{"compound": "Mg₄ZrSnO₈", "space_group": "P2/m", "system": "+1.5% equibiaxial strain in (001)", "method": "MACE-MPA-0+D3(BJ) (machine-learned potential)", "volume [Å³ per atom]": 11.7}